Relaxed structures from a DFT study of Pd on Zn's site in Zn2SnO4 (P4122)

They can include metastable forms and reference structures, such as a clean host or a free molecule. Learned potentials proposed many of the starting structures, and made any amorphous part.

A periodic cell (O160PdSn40Zn79, charge +2), relaxed in r2SCAN:
280
Lattice="6.133 12.266 -8.6148 6.133 12.266 8.6148 12.266 -6.133 -8.6148" pbc="T T T"
O 18.346 7.688 -15.206
Zn 16.965 6.117 -15.022
O 16.819 3.218 -13.008
O 16.827 6.087 -12.971
O 16.821 9.324 -12.993
Sn 15.322 4.699 -12.913
O 13.83 6.077 -12.87
Zn 18.395 10.903 -12.896
O 13.85 9.34 -12.838
O 19.963 9.337 -12.849
Zn 16.834 7.684 -11.805
O 15.192 4.558 -10.85
Zn 13.654 0.018 -10.777
Sn 13.697 3.069 -10.77
O 12.323 4.567 -10.825
Zn 13.638 6.131 -10.761
Sn 13.7 9.197 -10.763
Sn 19.83 9.197 -10.767
O 12.33 10.7 -10.827
O 15.195 10.685 -10.848
O 18.457 10.697 -10.82
Zn 19.776 12.267 -10.764
O 12.325 1.563 -10.714
O 15.193 1.577 -10.686
O 12.324 7.7 -10.716
O 15.189 7.707 -10.678
O 18.461 7.695 -10.712
O 18.461 13.831 -10.717
O 21.332 13.851 -10.685
Zn 10.7 4.582 -9.699
Zn 16.84 4.58 -9.693
Zn 10.723 10.677 -9.704
Zn 16.842 10.705 -9.684
O 13.832 0.056 -8.674
O 13.841 2.926 -8.699
O 13.833 6.19 -8.666
O 7.717 9.087 -8.696
O 13.843 9.057 -8.695
O 13.832 12.32 -8.667
O 19.967 12.326 -8.669
O 19.977 15.19 -8.696
Pd 12.263 -4.635 -8.61
O 10.702 0.053 -8.552
Zn 12.264 1.395 -8.614
Sn 15.335 1.443 -8.614
O 10.699 6.193 -8.559
O 16.834 6.193 -8.561
Zn 12.269 7.504 -8.612
Zn 18.401 7.507 -8.612
Sn 9.203 7.568 -8.612
Sn 15.332 7.564 -8.607
O 10.68 12.305 -8.567
O 16.833 12.322 -8.559
O 7.61 12.405 -8.644
Zn 12.283 13.633 -8.608
Zn 18.397 13.64 -8.615
Sn 15.335 13.697 -8.617
Sn 21.466 13.699 -8.616
O 10.692 2.928 -8.532
O 10.691 9.06 -8.53
O 16.822 9.057 -8.528
O 16.82 15.193 -8.533
Zn 13.808 -1.485 -7.485
Zn 7.692 4.577 -7.542
Zn 13.825 4.575 -7.538
Zn 7.671 10.674 -7.493
Zn 13.824 10.7 -7.541
Zn 19.952 10.704 -7.548
Zn 19.938 16.813 -7.527
O 9.326 13.851 -6.566
O 9.352 -4.557 -6.55
O 9.345 1.574 -6.546
O 12.21 1.566 -6.513
O 15.473 1.582 -6.543
Sn 10.835 3.073 -6.461
Zn 10.891 6.133 -6.461
Zn 17.024 6.132 -6.464
O 6.078 7.715 -6.52
O 9.339 7.721 -6.545
O 12.207 7.701 -6.512
O 15.478 7.706 -6.536
O 18.341 7.695 -6.513
Sn 4.697 9.202 -6.458
Sn 10.835 9.202 -6.461
Sn 16.969 9.196 -6.459
Zn 17.021 12.266 -6.464
O 12.194 13.836 -6.528
O 15.469 13.839 -6.545
O 18.337 13.832 -6.513
O 21.607 13.853 -6.546
Sn 10.834 15.346 -6.461
Sn 16.959 15.332 -6.461
Zn 17.016 18.4 -6.462
Sn 10.795 -3.047 -6.414
O 9.328 -1.586 -6.381
O 12.187 -1.584 -6.402
Zn 10.886 0.02 -6.448
O 9.339 4.557 -6.378
O 12.213 4.568 -6.403
O 15.477 4.563 -6.371
O 6.049 10.728 -6.411
O 9.329 10.702 -6.387
O 12.205 10.704 -6.407
O 15.474 10.68 -6.374
O 18.341 10.697 -6.403
Zn 10.896 12.265 -6.45
O 12.203 16.84 -6.412
O 15.466 16.822 -6.38
O 18.334 16.834 -6.403
O 21.608 16.845 -6.385
Zn 7.694 1.563 -5.392
Zn 13.829 1.571 -5.381
Zn 7.697 7.687 -5.387
Zn 13.826 7.686 -5.393
Zn 7.747 13.829 -5.356
Zn 13.825 13.825 -5.39
Zn 19.956 13.822 -5.391
Zn 19.926 19.962 -5.365
O 10.696 -0.064 -4.362
O 4.548 3.208 -4.392
O 10.691 3.206 -4.392
O 16.831 3.214 -4.386
O 4.572 6.081 -4.364
O 10.704 6.076 -4.359
O 10.685 9.349 -4.393
O 16.831 9.332 -4.376
O 10.688 12.215 -4.367
O 16.834 12.202 -4.352
O 10.675 15.471 -4.398
O 16.817 15.477 -4.391
O 10.697 18.341 -4.365
O 16.828 18.344 -4.365
Zn 6.128 -1.372 -4.306
Sn 9.189 -1.423 -4.292
O 7.694 -0.054 -4.255
O 13.827 -0.058 -4.261
Sn 9.201 4.701 -4.308
Sn 15.34 4.703 -4.304
Zn 6.14 4.758 -4.312
Zn 12.268 4.758 -4.309
O 7.702 6.077 -4.255
O 16.849 6.075 -4.341
Sn 9.192 10.836 -4.31
Sn 15.33 10.834 -4.312
Zn 6.125 10.886 -4.292
Zn 12.26 10.896 -4.305
Zn 18.398 10.901 -4.324
O 7.685 12.213 -4.27
O 13.83 12.206 -4.254
O 19.968 12.202 -4.25
Sn 9.196 16.972 -4.305
Zn 12.266 17.029 -4.305
Sn 15.325 16.97 -4.311
Zn 18.389 17.026 -4.304
O 13.829 18.348 -4.25
O 7.709 3.204 -4.224
O 13.853 3.213 -4.217
O 13.844 6.08 -4.243
O 7.704 9.347 -4.232
O 13.851 9.333 -4.217
O 19.977 9.322 -4.231
O 13.835 15.473 -4.228
O 19.978 15.47 -4.228
Zn 16.781 7.687 -3.252
Zn 4.594 1.565 -3.247
Zn 10.711 1.567 -3.233
Zn 4.581 7.699 -3.234
Zn 10.711 7.696 -3.238
Zn 10.711 13.83 -3.229
Zn 16.842 13.836 -3.239
Zn 10.713 19.96 -3.237
Zn 16.845 19.958 -3.235
Zn 7.509 0.003 -2.151
Sn 7.567 3.065 -2.155
Sn 13.7 3.066 -2.15
O 2.936 4.547 -2.232
O 6.196 4.569 -2.213
O 9.059 4.554 -2.238
O 12.329 4.568 -2.204
O 15.205 4.568 -2.223
Zn 7.515 6.137 -2.157
Zn 13.632 6.128 -2.162
Sn 7.566 9.2 -2.157
Sn 13.694 9.21 -2.155
Sn 19.867 9.219 -2.195
O 6.192 10.703 -2.21
O 9.054 10.698 -2.243
O 12.328 10.708 -2.206
O 15.205 10.682 -2.233
O 18.476 10.682 -2.204
Zn 13.644 12.28 -2.158
Sn 13.697 15.337 -2.156
O 9.053 16.821 -2.242
O 12.321 16.838 -2.21
O 15.188 16.827 -2.24
Zn 13.641 18.401 -2.152
Sn 13.706 21.464 -2.154
O 2.907 1.575 -2.059
O 6.179 1.568 -2.084
O 9.056 1.572 -2.073
O 6.192 7.702 -2.101
O 9.065 7.718 -2.074
O 12.333 7.703 -2.087
Zn 7.511 12.264 -2.147
O 9.057 13.844 -2.078
O 12.324 13.837 -2.103
O 15.196 13.845 -2.071
O 12.323 19.978 -2.093
O 15.197 19.99 -2.067
O 15.203 7.717 -2.044
O 18.449 7.685 -2.015
Zn 16.862 4.538 -1.115
Zn 4.6 4.607 -1.081
Zn 10.701 4.574 -1.083
Zn 10.7 10.717 -1.084
Zn 16.85 10.778 -1.128
Zn 10.704 16.848 -1.083
O 1.488 2.878 -0.065
O 7.701 2.921 -0.084
O 7.698 6.194 -0.057
O 7.712 9.062 -0.088
O 13.879 9.086 -0.077
O 7.702 12.327 -0.053
O 13.835 12.334 -0.059
O 7.71 15.191 -0.084
O 13.844 15.198 -0.085
O 13.831 18.469 -0.053
Sn 3.111 1.435 -0.007
O 13.845 6.173 -0.046
O 16.917 6.271 0.037
Zn 6.136 7.516 0
Zn 12.245 7.508 -0.008
Sn 9.198 7.568 -0.004
Sn 15.284 7.567 0.013
O 10.703 12.328 0.05
Sn 9.203 13.701 -0.007
Zn 12.264 13.651 -0.004
Sn 15.333 13.709 -0.002
Zn 12.268 19.776 -0.001
O 4.515 2.952 0.078
O 4.566 6.2 0.061
O 10.699 6.192 0.051
O 16.905 9.011 0.071
O 4.555 9.067 0.084
O 10.694 9.064 0.079
O 10.686 15.2 0.078
O 10.703 18.467 0.053
O 10.684 21.351 0.086
Zn 7.691 4.574 1.068
Zn 7.687 10.705 1.067
Zn 13.8 10.741 1.082
O 6.079 7.709 2.101
O 9.344 7.715 2.067
O 12.212 7.706 2.083
Sn 10.829 9.204 2.148
Zn 10.888 12.273 2.149
O 9.346 13.845 2.065
O 12.207 13.836 2.098
Sn 10.836 15.338 2.145
Zn 10.9 18.405 2.148
O 3.189 4.551 2.234
Zn 4.765 6.149 2.158
Sn 4.702 9.206 2.153
O 6.078 10.705 2.211
O 9.335 10.693 2.233
O 12.202 10.706 2.214
O 9.336 16.824 2.233
O 12.207 16.838 2.207
Zn 7.699 7.689 3.223
Zn 7.702 13.814 3.2
O 10.691 9.342 4.223
Sn 9.205 10.831 4.297
Zn 6.143 10.879 4.297
O 10.694 12.213 4.257
Sn 9.209 16.976 4.293
O 7.716 9.346 4.395
O 7.703 12.219 4.365
O 6.216 10.723 6.417
O 9.057 10.713 6.385
Zn 7.562 12.245 6.415

A periodic cell (O160PdSn40Zn79, charge +1, atomic moments summing to 0.9 μB), relaxed in r2SCAN:
280
Lattice="6.133 12.266 -8.6148 6.133 12.266 8.6148 12.266 -6.133 -8.6148" pbc="T T T"
O 18.327 7.696 -15.183
Zn 16.971 6.12 -15.052
O 16.819 3.213 -13.011
O 16.827 6.08 -12.978
O 16.815 9.332 -13.004
Sn 15.326 4.699 -12.92
O 13.828 6.074 -12.866
O 19.964 9.331 -12.853
Zn 18.393 10.894 -12.916
O 13.845 9.342 -12.833
Zn 16.83 7.686 -11.827
O 15.191 4.555 -10.852
Zn 13.641 0.004 -10.77
Sn 13.696 3.064 -10.773
O 12.323 4.564 -10.826
Zn 13.639 6.13 -10.762
Sn 13.699 9.196 -10.763
Sn 19.826 9.194 -10.774
O 12.33 10.699 -10.822
O 15.194 10.687 -10.842
O 18.457 10.697 -10.825
Zn 19.774 12.266 -10.769
O 12.325 1.563 -10.717
O 15.192 1.577 -10.686
O 12.324 7.698 -10.712
O 15.19 7.708 -10.678
O 18.454 7.694 -10.716
O 18.462 13.834 -10.717
O 21.33 13.848 -10.687
Zn 10.703 4.58 -9.699
Zn 16.839 4.579 -9.695
Zn 10.722 10.687 -9.689
Zn 16.844 10.707 -9.687
O 13.832 0.054 -8.672
O 13.842 2.924 -8.702
O 13.835 6.19 -8.665
O 7.711 9.05 -8.697
O 13.845 9.056 -8.693
O 7.772 12.268 -8.687
O 13.847 12.322 -8.665
O 19.969 12.328 -8.671
O 19.978 15.194 -8.698
Pd 12.263 -4.645 -8.621
O 10.702 0.072 -8.556
Zn 12.265 1.39 -8.614
Sn 15.334 1.436 -8.616
O 10.703 6.188 -8.558
O 16.834 6.191 -8.558
Zn 12.268 7.504 -8.61
Zn 18.399 7.507 -8.613
Sn 9.204 7.559 -8.614
Sn 15.335 7.563 -8.608
O 10.737 12.31 -8.561
O 16.841 12.324 -8.559
Zn 12.292 13.64 -8.604
Zn 18.403 13.642 -8.615
Sn 15.344 13.699 -8.617
Sn 21.468 13.704 -8.617
O 10.689 2.936 -8.531
O 10.69 9.054 -8.526
O 16.823 9.06 -8.526
O 16.825 15.197 -8.535
Zn 13.816 -1.522 -7.511
Zn 7.69 4.572 -7.54
Zn 13.823 4.571 -7.54
Zn 7.697 10.67 -7.518
Zn 13.825 10.703 -7.54
Zn 19.951 10.706 -7.547
Zn 19.944 16.832 -7.541
O 9.335 13.84 -6.561
O 9.332 -4.56 -6.536
Zn 10.883 0.016 -6.454
O 9.34 1.582 -6.542
O 12.208 1.568 -6.514
O 15.472 1.581 -6.545
Sn 10.835 3.071 -6.461
Zn 10.891 6.13 -6.459
Zn 17.023 6.132 -6.459
O 6.078 7.707 -6.517
O 9.343 7.71 -6.544
O 12.208 7.695 -6.51
O 15.477 7.706 -6.536
O 18.343 7.695 -6.51
Sn 4.701 9.203 -6.464
Sn 10.838 9.196 -6.458
Sn 16.971 9.195 -6.456
Zn 10.9 12.261 -6.452
Zn 17.024 12.266 -6.461
O 12.202 13.837 -6.518
O 15.475 13.841 -6.546
O 18.34 13.832 -6.514
O 21.608 13.85 -6.546
Sn 10.828 15.337 -6.464
Sn 16.966 15.333 -6.464
Zn 17.017 18.399 -6.463
Sn 10.783 -3.038 -6.444
O 9.313 -1.56 -6.361
O 12.19 -1.577 -6.411
O 9.338 4.555 -6.377
O 12.212 4.566 -6.403
O 15.472 4.559 -6.373
O 6.062 10.719 -6.419
O 9.344 10.687 -6.377
O 12.213 10.697 -6.403
O 15.475 10.682 -6.375
O 18.341 10.698 -6.401
O 12.201 16.835 -6.413
O 15.469 16.82 -6.381
O 18.337 16.834 -6.408
O 21.604 16.835 -6.385
Zn 7.692 1.561 -5.387
Zn 13.827 1.563 -5.385
Zn 7.699 7.685 -5.389
Zn 13.826 7.686 -5.388
Zn 7.72 13.82 -5.386
Zn 13.829 13.823 -5.391
Zn 19.959 13.82 -5.391
Zn 19.929 19.962 -5.366
O 10.698 -0.059 -4.359
O 4.551 3.211 -4.392
O 10.691 3.208 -4.391
O 16.825 3.21 -4.388
O 4.567 6.079 -4.361
O 10.701 6.072 -4.359
O 10.688 9.341 -4.387
O 16.825 9.333 -4.378
O 10.693 12.211 -4.364
O 16.831 12.203 -4.354
O 10.679 15.471 -4.398
O 16.818 15.474 -4.395
O 10.693 18.338 -4.366
O 16.829 18.339 -4.366
Zn 6.129 -1.373 -4.304
Sn 9.19 -1.421 -4.289
O 13.826 -0.061 -4.261
Sn 9.199 4.701 -4.308
Sn 15.336 4.7 -4.303
Zn 6.136 4.759 -4.307
Zn 12.268 4.758 -4.306
O 7.701 6.075 -4.252
O 16.841 6.075 -4.344
Sn 9.196 10.833 -4.31
Sn 15.328 10.832 -4.31
Zn 6.129 10.888 -4.307
Zn 12.262 10.896 -4.308
Zn 18.393 10.895 -4.31
O 7.691 12.21 -4.269
O 13.83 12.208 -4.258
Sn 9.193 16.965 -4.311
Zn 12.264 17.026 -4.309
Sn 15.327 16.967 -4.311
Zn 18.392 17.023 -4.308
O 13.828 18.342 -4.255
O 7.692 -0.049 -4.242
O 7.71 3.206 -4.222
O 13.851 3.209 -4.219
O 13.839 6.076 -4.246
O 7.706 9.341 -4.23
O 13.844 9.334 -4.223
O 19.974 9.326 -4.23
O 19.963 12.202 -4.25
O 13.839 15.471 -4.229
O 19.978 15.468 -4.229
Zn 4.592 1.564 -3.245
Zn 10.714 1.566 -3.235
Zn 4.578 7.698 -3.234
Zn 10.707 7.691 -3.235
Zn 16.791 7.689 -3.239
Zn 10.71 13.828 -3.233
Zn 16.841 13.832 -3.237
Zn 10.711 19.959 -3.237
Zn 16.846 19.957 -3.237
Sn 7.567 3.066 -2.153
Sn 13.702 3.069 -2.151
O 2.93 4.551 -2.233
O 6.194 4.567 -2.208
O 9.059 4.555 -2.238
O 12.329 4.569 -2.204
O 15.2 4.567 -2.227
Zn 7.511 6.135 -2.154
Zn 13.639 6.134 -2.155
Sn 7.561 9.199 -2.158
Sn 13.684 9.21 -2.158
Sn 19.861 9.204 -2.184
O 6.189 10.701 -2.213
O 9.052 10.694 -2.242
O 12.317 10.711 -2.212
O 15.183 10.695 -2.241
O 18.466 10.679 -2.198
Zn 7.507 12.264 -2.153
Zn 13.644 12.274 -2.156
Sn 13.696 15.334 -2.158
O 9.052 16.819 -2.244
O 12.32 16.832 -2.212
O 15.19 16.822 -2.241
Zn 13.64 18.394 -2.154
Sn 13.706 21.454 -2.155
Zn 7.507 0.003 -2.145
O 2.928 1.58 -2.07
O 6.188 1.571 -2.09
O 9.064 1.579 -2.072
O 6.189 7.699 -2.101
O 9.059 7.714 -2.073
O 12.324 7.699 -2.099
O 15.188 7.725 -2.052
O 18.453 7.677 -2.054
O 9.057 13.842 -2.078
O 12.324 13.834 -2.102
O 15.196 13.849 -2.071
O 12.323 19.964 -2.099
O 15.198 19.97 -2.072
Zn 4.588 4.589 -1.079
Zn 10.704 4.579 -1.084
Zn 16.851 4.568 -1.094
Zn 10.698 10.716 -1.083
Zn 16.825 10.761 -1.104
Zn 10.702 16.846 -1.084
O 1.531 2.881 -0.072
O 7.712 2.922 -0.082
O 7.696 6.193 -0.055
O 7.706 9.06 -0.088
O 13.81 9.076 -0.081
O 7.699 12.326 -0.055
O 13.835 12.334 -0.056
O 7.706 15.193 -0.088
O 13.842 15.196 -0.086
O 13.834 18.454 -0.054
Sn 3.112 1.405 -0.01
O 10.697 6.195 0.05
O 13.839 6.193 -0.049
O 16.867 6.261 0.035
Zn 6.133 7.512 0
Zn 12.246 7.516 -0.006
Sn 9.194 7.568 -0.004
Sn 15.286 7.602 0.013
Zn 12.265 13.647 -0.003
Sn 9.198 13.7 -0.005
Sn 15.332 13.71 0
Zn 12.272 19.772 0
O 4.532 2.936 0.078
O 4.565 6.194 0.057
O 4.553 9.064 0.084
O 10.678 9.068 0.08
O 16.727 9.141 0.098
O 10.7 12.329 0.051
O 10.684 15.199 0.081
O 10.702 18.464 0.052
O 10.685 21.346 0.082
Zn 7.689 4.573 1.071
Zn 7.684 10.705 1.068
Zn 13.806 10.73 1.079
O 6.074 7.704 2.1
O 9.34 7.713 2.066
O 12.203 7.703 2.093
Sn 10.831 9.204 2.148
O 9.343 13.846 2.065
O 12.207 13.837 2.099
Sn 10.833 15.337 2.149
O 3.193 4.55 2.231
Zn 4.76 6.141 2.155
Sn 4.702 9.204 2.154
O 6.076 10.703 2.213
O 9.332 10.691 2.234
O 12.201 10.706 2.214
Zn 10.887 12.272 2.152
O 9.334 16.825 2.234
O 12.207 16.837 2.21
Zn 10.895 18.404 2.151
Zn 7.695 7.688 3.223
Zn 7.701 13.809 3.213
O 10.691 9.337 4.221
Sn 9.203 10.829 4.303
Zn 6.139 10.883 4.307
O 10.697 12.21 4.254
Sn 9.203 16.972 4.298
O 7.712 9.338 4.391
O 7.703 12.211 4.377
O 6.205 10.701 6.415
O 9.074 10.675 6.374
Zn 7.554 12.228 6.461

A periodic cell (O64PdSn16Zn31, charge +2), relaxed in HSE06:
112
Lattice="6.133 6.133 -8.6148 6.133 -6.133 -8.6148 -6.133 6.133 -8.6148" pbc="T T T"
O 6.034 4.576 -23.635
Zn 4.701 6.113 -23.641
O 4.534 3.205 -21.624
O 4.556 6.068 -21.58
Zn 6.127 4.74 -21.521
O 7.712 3.202 -21.431
Zn 4.573 7.678 -20.422
O 2.928 4.536 -19.465
Sn 7.566 3.071 -19.375
O 6.207 4.562 -19.426
O 2.903 1.581 -19.276
O 6.201 1.572 -19.303
O 9.06 1.585 -19.267
O 2.917 7.718 -19.28
Zn 4.59 4.605 -18.3
O 7.722 0.05 -17.268
O 1.463 0.165 -17.254
O 1.479 2.864 -17.3
O 7.746 2.942 -17.31
O 1.564 6.204 -17.278
O 1.581 9.08 -17.318
O 4.532 0.049 -17.183
O 10.79 0.163 -17.198
Sn 3.1 1.439 -17.233
Zn 6.127 1.358 -17.226
Sn 9.156 1.438 -17.219
O 4.55 6.211 -17.172
Sn 3.06 7.576 -17.219
O 4.509 2.943 -17.14
Zn 1.538 4.648 -16.094
Zn 1.524 10.672 -16.109
O -0.066 1.56 -15.224
O 3.194 1.584 -15.185
O 9.351 1.58 -15.175
O 3.193 7.719 -15.161
Zn 4.743 -0.005 -15.062
O 6.053 1.573 -15.149
Sn 4.688 3.072 -15.076
Zn -1.392 6.145 -15.068
Zn 4.741 6.14 -15.074
O -0.077 7.709 -15.124
Sn -1.447 9.195 -15.071
O 3.185 -1.582 -14.983
O 9.338 -1.57 -14.985
Sn -1.476 3.082 -15.033
O -0.095 4.542 -15.017
O 3.188 4.541 -14.979
O 6.047 4.563 -15.025
Zn 1.613 1.55 -13.967
Zn 7.661 1.554 -13.985
Zn 1.548 7.688 -13.992
O 4.542 -2.937 -13.005
O 4.55 -0.075 -12.97
O -1.591 3.187 -13.003
O 4.542 3.201 -13.02
O -1.58 6.056 -12.968
O 4.56 6.059 -12.96
Sn 3.059 -1.442 -12.92
Zn 6.124 -1.378 -12.932
Sn 9.196 -1.436 -12.92
O 1.562 -0.075 -12.877
O 7.702 -0.077 -12.869
Sn 3.064 4.69 -12.917
Zn 6.128 4.741 -12.93
Zn -0.002 4.756 -12.905
O 1.572 6.058 -12.867
O 7.713 -2.946 -12.834
O 1.58 3.197 -12.83
O 7.721 3.205 -12.827
Zn -1.54 7.687 -11.851
Zn 4.508 7.682 -11.869
Zn 4.573 1.555 -11.844
O 2.933 -1.592 -10.858
O -3.217 4.563 -10.851
O 2.936 4.551 -10.854
Sn 7.598 -3.051 -10.803
O 6.216 -1.592 -10.82
Zn 1.38 0.007 -10.762
Zn 7.513 0.011 -10.768
Sn 1.44 3.063 -10.762
Sn 7.568 3.061 -10.765
O 0.076 4.559 -10.818
O 6.22 4.575 -10.817
Zn 1.378 6.128 -10.774
O 0.071 1.574 -10.711
O 2.929 1.586 -10.676
O 6.199 1.575 -10.712
O 6.188 -4.574 -10.612
Zn 4.583 -1.485 -9.743
Zn -1.547 4.546 -9.696
Zn 4.596 4.538 -9.728
O 1.57 0.078 -8.664
O 1.583 2.929 -8.705
Pd 6.125 -4.627 -8.61
O 4.556 0.071 -8.559
Zn -0.006 1.387 -8.611
Sn 3.061 1.443 -8.619
Zn 6.127 1.394 -8.611
O 4.641 -3.267 -8.536
O -1.595 2.928 -8.516
O 4.54 2.946 -8.518
Zn 1.531 -1.528 -7.537
Zn 1.535 4.547 -7.525
O 3.205 1.585 -6.558
O -0.084 1.574 -6.51
Sn -1.452 3.064 -6.459
O 3.193 -1.597 -6.371
O -0.088 4.559 -6.404
Zn 1.548 1.545 -5.415
Sn 3.059 -1.436 -4.301
O 1.566 -0.065 -4.257
Zn 1.421 -0.021 -2.196

A periodic cell (O64PdSn16Zn31, charge +1, net moment 1 μB), relaxed in HSE06 with forces of up to 0.19 eV/Å left:
112
Lattice="6.133 6.133 -8.6148 6.133 -6.133 -8.6148 -6.133 6.133 -8.6148" pbc="T T T"
O 6.05 4.578 -23.652
Zn 4.712 6.127 -23.673
O 4.543 3.211 -21.637
O 4.557 6.068 -21.593
Zn 6.133 4.754 -21.543
O 7.715 3.206 -21.449
Zn 4.576 7.686 -20.447
O 2.936 4.541 -19.472
Sn 7.562 3.076 -19.393
O 6.202 4.57 -19.444
O 2.931 1.586 -19.286
O 6.206 1.574 -19.334
O 9.059 1.599 -19.285
O 2.928 7.705 -19.286
Zn 4.591 4.586 -18.304
O 7.729 0.067 -17.279
O 1.532 2.871 -17.314
O 7.684 2.941 -17.327
O 1.575 6.191 -17.28
O 1.583 9.046 -17.323
O 4.598 0.054 -17.182
O 10.739 0.155 -17.207
Sn 3.111 1.406 -17.236
Zn 6.143 1.383 -17.231
Sn 9.16 1.477 -17.229
O 4.562 6.202 -17.177
Zn 0.005 7.522 -17.228
Sn 3.069 7.566 -17.226
O 4.521 2.932 -17.14
Zn 1.544 4.606 -16.121
Zn 1.559 10.675 -16.137
O -0.083 1.582 -15.197
O 3.203 1.576 -15.181
O 9.336 1.582 -15.172
O 3.203 7.709 -15.167
Zn 4.765 -0.009 -15.069
O 6.06 1.573 -15.132
Sn -1.491 3.1 -15.062
Sn 4.688 3.064 -15.079
Zn -1.397 6.15 -15.073
Zn 4.748 6.133 -15.075
O -0.074 7.712 -15.127
Sn -1.439 9.206 -15.08
O 3.211 -1.593 -14.98
O 9.339 -1.567 -14.989
O 3.194 4.539 -14.984
O -0.091 4.556 -15.029
O 6.05 4.56 -15.023
Zn 1.585 1.558 -13.998
Zn 7.674 1.554 -13.986
Zn 1.554 7.687 -14
O 4.549 -2.936 -13.009
O 4.56 -0.079 -12.969
O -1.587 3.194 -13.02
O 4.545 3.2 -13.022
O -1.577 6.059 -12.973
O 4.562 6.058 -12.963
Sn 3.061 -1.441 -12.928
Zn 6.13 -1.388 -12.921
Sn 9.2 -1.44 -12.924
O 1.569 -0.067 -12.892
O 7.706 -0.081 -12.869
Sn -3.069 4.692 -12.916
Sn 3.068 4.688 -12.924
Zn 6.133 4.742 -12.922
Zn -0.002 4.752 -12.921
O 1.575 6.057 -12.876
O 7.719 -2.943 -12.835
O 1.582 3.2 -12.836
O 7.719 3.202 -12.825
Zn -1.542 7.692 -11.86
Zn 4.538 7.685 -11.859
Zn 4.579 1.555 -11.849
O 2.919 -1.574 -10.871
O -3.191 4.532 -10.862
O 2.936 4.553 -10.863
Sn 7.608 -3.06 -10.801
O 6.213 -1.598 -10.811
Zn 1.386 0.009 -10.774
Zn 7.514 -0.004 -10.767
Sn 1.444 3.065 -10.772
Sn 7.579 3.052 -10.767
O 0.08 4.56 -10.826
O 6.218 4.557 -10.816
Zn 1.384 6.134 -10.775
O 6.205 -4.577 -10.662
O 0.074 1.576 -10.722
O 2.932 1.59 -10.68
O 6.205 1.565 -10.719
Zn 4.564 -1.5 -9.716
Zn -1.539 4.552 -9.69
Zn 4.592 4.571 -9.713
O 1.576 0.084 -8.67
O 1.581 2.936 -8.714
O -4.489 6.152 -8.681
Pd 6.135 -4.639 -8.624
O 4.559 0.096 -8.564
Zn -0.001 1.387 -8.618
Sn 3.063 1.459 -8.621
O 4.461 -3.127 -8.509
O -1.585 2.92 -8.517
O 4.541 2.955 -8.521
Zn 1.533 -1.534 -7.546
Zn 1.545 4.568 -7.538
O 3.204 1.596 -6.56
O -0.072 1.566 -6.511
Sn -1.439 3.056 -6.459
O 3.173 -1.566 -6.359
O -0.071 4.55 -6.403
Zn 1.557 1.541 -5.398
O 1.571 -0.067 -4.238
Zn 1.423 -0.037 -2.148

A periodic cell (O64PdSn16Zn31), relaxed in HSE06 with forces of up to 0.20 eV/Å left:
112
Lattice="6.133 6.133 -8.6148 6.133 -6.133 -8.6148 -6.133 6.133 -8.6148" pbc="T T T"
O 6.053 4.58 -23.659
Zn 4.718 6.149 -23.697
O 4.544 3.216 -21.643
Zn 6.132 4.767 -21.554
O 4.554 6.07 -21.598
O 7.712 3.211 -21.461
O 2.934 4.541 -19.472
O 6.191 4.577 -19.455
O 6.207 1.574 -19.367
Sn 7.551 3.081 -19.405
O 2.948 1.594 -19.289
O 9.055 1.617 -19.294
O 2.935 7.686 -19.29
Zn 4.585 4.567 -18.301
O 7.744 0.085 -17.288
O 1.568 2.865 -17.311
O 7.606 2.933 -17.341
O 1.581 6.175 -17.277
O 1.575 9.002 -17.321
O 4.673 0.069 -17.17
O 10.711 0.166 -17.207
Sn 3.111 1.365 -17.235
Zn 6.156 1.406 -17.233
Sn 9.17 1.517 -17.232
O 4.571 6.193 -17.175
Zn 0.012 7.52 -17.224
Sn 3.073 7.55 -17.229
O 4.515 2.925 -17.133
Zn 1.542 4.572 -16.136
Zn 1.573 10.65 -16.138
O -0.097 1.601 -15.172
O 3.204 1.563 -15.176
O 9.324 1.583 -15.166
O 3.21 7.7 -15.166
Zn 4.783 -0.015 -15.071
O 6.058 1.575 -15.108
Sn -1.501 3.113 -15.103
Sn 4.683 3.059 -15.079
Zn 4.755 6.122 -15.071
Zn -1.409 6.156 -15.072
O -0.078 7.717 -15.122
Sn -1.442 9.213 -15.085
O 3.227 -1.606 -14.972
O 9.339 -1.564 -14.986
O 3.192 4.538 -14.983
O -0.096 4.57 -15.04
O 6.052 4.553 -15.021
Zn 1.562 1.563 -14.017
Zn 7.679 1.554 -13.983
Zn 1.554 7.685 -14
O 4.554 -2.941 -13.001
O 4.566 -0.082 -12.964
O -1.584 3.201 -13.045
O 4.54 3.198 -13.019
O -1.575 6.062 -12.973
O 4.562 6.054 -12.96
Sn 3.066 -1.441 -12.934
Zn 6.132 -1.401 -12.911
Sn 9.197 -1.439 -12.921
O 1.571 -0.064 -12.901
O 7.702 -0.084 -12.867
Sn -3.071 4.692 -12.907
Zn -0.007 4.746 -12.928
Sn 3.067 4.686 -12.924
Zn 6.137 4.737 -12.914
O 1.575 6.055 -12.88
O 7.721 -2.943 -12.827
O 1.58 3.203 -12.839
O 7.709 3.196 -12.822
Zn -1.557 1.568 -11.854
Zn -1.551 7.694 -11.864
Zn 4.58 1.556 -11.848
Zn 4.56 7.683 -11.841
O 2.897 -1.555 -10.887
O -3.157 4.474 -10.88
O 2.933 4.558 -10.865
Sn 7.605 -3.077 -10.782
O 6.212 -1.601 -10.803
Zn 1.383 0.012 -10.78
Zn 7.516 -0.015 -10.762
Sn 7.586 3.042 -10.765
Sn 1.44 3.073 -10.776
O 6.211 4.536 -10.81
O 0.075 4.562 -10.825
Zn 1.382 6.139 -10.769
O 6.213 -4.584 -10.685
O 0.072 1.579 -10.727
O 2.929 1.599 -10.679
O 6.209 1.556 -10.724
Zn 4.551 -1.478 -9.722
Zn -1.551 4.571 -9.67
Zn 4.586 4.606 -9.696
O -4.245 5.947 -8.757
O 1.58 0.088 -8.671
O 1.574 2.945 -8.715
Pd 6.136 -4.626 -8.62
O 4.562 0.128 -8.569
Zn 0.001 1.385 -8.618
Sn 3.06 1.475 -8.617
O 4.204 -2.938 -8.47
O -1.584 2.912 -8.508
O 4.533 2.972 -8.521
Zn 1.548 -1.547 -7.551
Zn 1.555 4.593 -7.546
O 3.195 1.607 -6.555
O -0.066 1.557 -6.503
Sn -1.431 3.051 -6.447
O -0.055 4.54 -6.398
O 3.155 -1.53 -6.329
Zn 1.559 1.531 -5.373
O 1.568 -0.071 -4.206
Zn 1.405 -0.051 -2.092
